Computed values

According to EAM (force field), an AlCu2Ti(10-10) slab (space group P63/mmc, No. 194) (7.1 Å thin film) has a surface energy of 1.54 J/m2. At the PBEsol level, an AgCo3Nb2(010) slab (space group Ama2, No. 40) (4.1 Å thin film) shows a surface energy of 2.30 J/m2.